formula, system, theory, remark, result
Si(OSiH3)(SiH3)2-H + H2O2 + NH3 reaction in water oxidizing the Si-H bond (cluster model of silicon's native oxide), "3 further explicit waters, etchant at 1 mol/L, its parts already together, multistep oxidation", ωB97M-V/C-PCM//B3LYP-D4, "this method missed its lab check; probably too high, as this functional overestimates saddles with a long O-O bond", "ΔG(TS2) vs. separated reactants (O–H formation, Si–H and O–O scission, H transfer, 25 °C) 83.8 kJ/mol"
"aqueous cleavage of the Ge-Si bond of Ge(OH)-Si at a corner of a ten-atom cage cut from silicon and capped with H, as on a (111) face, with Si elsewhere (a cluster model of SiGe) by OH⁻", "3 further explicit waters, etchant at 1 mol/L, associative path", ωB97M-V/C-PCM//B3LYP-D4, "this method missed its lab check; no saddle was found, so a constrained structure stands in for it", ΔG‡(TS2) with respect to the separated reactants for Ge–Si bond scission at 25 °C 67.3 kJ/mol
"Ge(OH)3-OGe(OH)3 + H2C2O4 Ge-O bond-cleavage step in water, on a cluster model of GeO2", "3 further explicit waters, etchant at 1 mol/L, associative path", ωB97M-V/SMD//B3LYP-D4, "this method missed its lab check; in ωB97M-V/SMD it lies below a neighboring minimum, so is no barrier from that side", Gibbs energy ΔG of transition state 2 (transfer of hydrogen) relative to the infinitely separated reactants at 25 °C 29.9 kJ/mol
the aqueous oxidation of the Si-Si bond of SiH3-SiH3 (a cluster model of silicon) by H2O2 with HCl, "3 further explicit waters, etchant at 1 mol/L, its parts already together, multistep oxidation", LC-ωPBE-D3(BJ)/SMD//B3LYP-D4, "this method missed its lab check; in ωB97M-V/SMD it lies below a neighboring minimum, so is no barrier from that side", free energy of the second transition state (formation of the Si-O bond with cleavage of the Si-Si and O-O bonds) with respect to the isolated reactants at 25 °C 146.1 kJ/mol
the aqueous cleavage of the Si-O bond of Si(NH2)3-OSiH3 (a cluster model of silicon oxynitride) by water (helped by NH3), "3 further explicit waters, etchant at 1 mol/L, associative path", r2SCAN-D4/SMD//B3LYP-D4, "this method missed its lab check; in ωB97M-V/SMD it lies below a neighboring minimum, so is no barrier from that side", Gibbs energy ΔG of transition state 2 (transfer of hydrogen) relative to the infinitely separated reactants at 25 °C 28.0 kJ/mol
hydrolysis of the Si-Si bond in Si(SiH3)2(OH)-SiH3 (a cluster model of silicon) in aqueous solution, "6 further explicit waters, in pure water, associative path", PBE0-D3(BJ)/SMD//B3LYP-D4, this method missed its lab check, Gibbs energy ΔG of transition state 2 (transfer of hydrogen) relative to the infinitely separated reactants at 25 °C 87.7 kJ/mol
cleavage of the V–O bond by aqueous F⁻ in the VO(OH)2-OVO(OH)2 cluster model of V2O5, "3 further explicit waters, etchant at 1 mol/L, a path on which the metal first binds the new group", LC-ωPBE-D3(BJ)/SMD//B3LYP-D4, "this method missed its lab check; the vibrations don't confirm a saddle; includes the metal's uptake of water; the metal may hold too few waters; forms with a further bridge, which can be much lower, were left out", ΔG‡(TS2) with respect to the separated reactants for V–O bond scission at 25 °C 23.5 kJ/mol
F⁻-containing aqueous H2O2 oxidation of the Si-C bond of Si(OH)F2-CH3 (cluster model of a low-k dielectric organosilicate), "3 further explicit waters, etchant at 1 mol/L, its parts already together, multistep oxidation", ωB97M-V/SMD//B3LYP-D4, "this method missed its lab check; probably too high, as this functional overestimates saddles with a long O-O bond", "free energy of the second transition state with respect to the isolated reactants, C–O bond making, Si–C bond breaking, O–O bond breaking and H transfer, 25 °C 129.5 kJ/mol"
"aqueous-phase rupture of the Si–Ge linkage in Si(GeH3)3-GeH3, a cluster mimicking SiGe, by OH⁻ in the presence of N(CH3)4⁺", "3 further explicit waters, etchant at 1 mol/L, its parts already together, associative path", LC-ωPBE-D3(BJ)/SMD//B3LYP-D4, "this method missed its lab check; no saddle was found, so a constrained structure stands in for it", ΔG‡(TS2) with respect to the separated reactants for Si–Ge bond scission at 25 °C 63.4 kJ/mol
the aqueous cleavage of the Si-Ge bond of SiH2(GeH3)-GeH3 (a cluster model of SiGe) by F⁻, "1 further explicit water, etchant at 1 mol/L, associative path", ωB97M-V/SMD//B3LYP-D4, "this method missed its lab check; no saddle was found, so a constrained structure stands in for it; with so few waters the separated reactants lie too high, so the etchant seems too reactive", ΔG‡(TS2) with respect to the separated reactants for Si–Ge bond scission at 25 °C 22.5 kJ/mol; Gibbs energy ΔG of transition state 3 (silicon–oxygen bond formation) at 25 °C with respect to the reactants at infinite separation 29.6 kJ/mol
aqueous Si-Br bond breaking on post-halogen-etch Si (Si(SiH3)3-Br cluster) with HF as the attacking species, "6 further explicit waters, etchant at 1 mol/L, associative path", PBE0-D3(BJ)/SMD//B3LYP-D4, "this method missed its lab check; in ωB97M-V/SMD it lies below a neighboring minimum, so is no barrier from that side", "G(TS2, 2 H transfers) − G(separated reactants) at 25 °C 0.6 kJ/mol"
oxidation reaction between H2O2(aq) and the germanium-silicon bond of Ge(OSiH3)2(SiH3)-SiH3 (cluster representation of SiGe with its native oxide on top), "3 further explicit waters, etchant at 1 mol/L, multistep oxidation", LC-ωPBE-D3(BJ)/SMD//B3LYP-D4, "this method missed its lab check; no saddle was found, so a constrained structure stands in for it; in ωB97M-V/SMD it lies below a neighboring minimum, so is no barrier from that side", ΔG‡(TS2) with respect to the separated reactants for Ge–Si bond scission at 25 °C 81.6 kJ/mol
"GeH(OH)2-SiH3 + H2O2 reaction in water (Ge–Si bond oxidation, cluster model of SiGe)", "3 further explicit waters, etchant at 1 mol/L, multistep oxidation", ωB97M-V/SMD//B3LYP-D4, "this method missed its lab check; in ωB97M-V/SMD it lies below a neighboring minimum, so is no barrier from that side", ΔG‡(TS2) with respect to the separated reactants for Ge–Si bond scission at 25 °C 73.3 kJ/mol
aqueous cleavage of the Si-O bond of Si(CH3)2-O in the ring Si(CH3)2O(SiH2O)3 (a cluster model of a low-k organosilicate) by HF2⁻, "3 further explicit waters, etchant at 1 mol/L, associative path", LC-ωPBE-D3(BJ)/SMD//B3LYP-D4, "this method missed its lab check; in ωB97M-V/SMD it lies below a neighboring minimum, so is no barrier from that side", Gibbs free energy of TS2 (Si–O bond cleavage with H transfer) relative to the separated reactants at 25 °C 74.9 kJ/mol
Si–Cl bond cleavage by F⁻ in SiH(SiH3)2–Cl (a cluster model of halogen-etched silicon) in aqueous solution, "3 further explicit waters, etchant at 1 mol/L, associative path", r2SCAN-D4/SMD//B3LYP-D4, "this method missed its lab check; no saddle was found, so a constrained structure stands in for it", ΔG‡(TS2) with respect to the separated reactants for Si–Cl bond scission at 25 °C -24.7 kJ/mol
NH3-assisted hydrolysis of the Si–O bond in Si(OH)3–OPO(OH)2 (PSG cluster model) in aqueous solution, "3 further explicit waters, etchant at 1 mol/L, associative path", r2SCAN-D4/SMD//B3LYP-D4, "this method missed its lab check; in ωB97M-V/SMD it lies below a neighboring minimum, so is no barrier from that side", ΔG‡(TS2) with respect to the separated reactants for Si–O bond scission at 25 °C -26.6 kJ/mol
aqueous-phase reaction of HF2⁻ with Ge(GeH3)(OH)F-GeH3 (Ge cluster model) that breaks the Ge-Ge bond, "3 further explicit waters, etchant at 1 mol/L, associative path", r2SCAN-D4/SMD//B3LYP-D4, "this method missed its lab check; no saddle was found, so a constrained structure stands in for it", "ΔG(TS2, Ge–Ge cleavage) vs. separated reactants at 25 °C 116.3 kJ/mol"
"wet-etch step in which aqueous H3PO4 breaks the Sn-O bond of Sn(OH)3-OZn(OH)(H2O)2 (cluster model of an IGZO- or ITO-type oxide of In, Ga, Zn or Sn)", "3 further explicit waters, etchant at 1 mol/L, a path on which the metal first binds the new group", ωB97M-V/SMD//B3LYP-D4, "this method missed its lab check; in ωB97M-V/SMD it lies below a neighboring minimum, so is no barrier from that side; includes the metal's uptake of water; the metal may hold too few waters; forms with a further bridge, which can be much lower, were left out", Gibbs energy ΔG of transition state 2 (transfer of hydrogen) relative to the infinitely separated reactants at 25 °C -139.4 kJ/mol
the aqueous cleavage of the Ge-Ge bond of Ge(OGeH3)2(GeH3)-GeH3 (a cluster model of germanium under its native oxide) by F⁻, "3 further explicit waters, etchant at 1 mol/L, direct path with no adduct", r2SCAN-D4/SMD//B3LYP-D4, "this method missed its lab check; no saddle was found, so a constrained structure stands in for it; in ωB97M-V/SMD it lies below a neighboring minimum, so is no barrier from that side", "ΔG_TS2 relative to the free reactants (Ge-O bond forming, T = 25 °C) 108.8 kJ/mol"
Ge–Si oxidation reaction between HO2⁻ and the Ge(OH)F2–SiH3 molecular cluster model of SiGe in aqueous solution, "3 further explicit waters, etchant at 1 mol/L, multistep oxidation", ωB97M-V/SMD//B3LYP-D4, "this method missed its lab check; no saddle was found, so a constrained structure stands in for it", "Gibbs energy of the second transition state relative to the separated reactants (Si-O forms, Ge-Si breaks and Ge-O breaks, 25 °C) 7.2 kJ/mol"
wet-etch step in which H3PO4 in water breaks the Si-O bond of the SiO2 cluster model Si(OH)F2-OSiH3, "2 further explicit waters, etchant at 1 mol/L, associative path", r2SCAN-D4/SMD//B3LYP-D4, "this method missed its lab check; in ωB97M-V/SMD it lies below a neighboring minimum, so is no barrier from that side", Gibbs energy ΔG of transition state 2 (transfer of hydrogen) relative to the infinitely separated reactants at 25 °C 37.0 kJ/mol; free energy at 25 °C of the third activated complex (cleavage of the Si-O bond) with the separated reactants taken as zero 41.6 kJ/mol
the aqueous cleavage of the Si-O bond of Si(OH)F2-OSi(OH)3 (a cluster model of SiO2) by HF with H3PO4, "3 further explicit waters, etchant at 1 mol/L, its parts already together, associative path", LC-ωPBE-D3(BJ)/SMD//B3LYP-D4, "this method missed its lab check; in ωB97M-V/SMD it lies below a neighboring minimum, so is no barrier from that side", Gibbs energy ΔG of transition state 2 (transfer of hydrogen) relative to the infinitely separated reactants at 25 °C 36.1 kJ/mol
the aqueous oxidation of the Zn-S bond of Zn(OH)(H2O)2-SH (a cluster model of ZnS) by Br2, "3 further explicit waters, etchant at 1 mol/L, multistep oxidation", LC-ωPBE-D3(BJ)/SMD//B3LYP-D4, "this method missed its lab check; in ωB97M-V/SMD it lies below a neighboring minimum, so is no barrier from that side; includes the metal's uptake of water; the metal may hold too few waters", "G_rel of TS2 (Br–Br scission + 2 H transfers, 25 °C, zero at isolated reactants) -24.2 kJ/mol"
Si-H bond cleavage in SiH(SiH3)2-H (Si cluster model) by aqueous HF, "2 further explicit waters, etchant at 1 mol/L, associative path", LC-ωPBE-D3(BJ)/SMD//B3LYP-D4, "this method missed its lab check; in ωB97M-V/SMD it lies below a neighboring minimum, so is no barrier from that side", free energy of the second transition state (Si–H bond breaking and hydrogen transfer) with respect to the isolated reactants at 25 °C 114.8 kJ/mol